Computed values

When ZnAc2O4 (I4/mmm) (-1% biaxial strain in the (001) plane) is calculated with DFT-HSE06, the strain perpendicular to the (001) plane is 0.838 %.
We ran DFT-PBEsol on NpFe2Si2 (I4/mmm, tetragonal) (ε_biax = +1.5% in the (001) plane) and found that its strain perpendicular to the (001) plane is -1.257 %.
When Cr4BC (I422) (+0.8% biaxial strain in the (001) plane) is calculated with DFT-r2SCAN, the strain perpendicular to the (001) plane is -0.719 %.
We ran DFT-PBEsol on Hf2MoCo6Al3 (P4/mmm, tetragonal) (ε_biax = +3.6% in the (001) plane) and found that its strain perpendicular to the (001) plane is -3.532 %.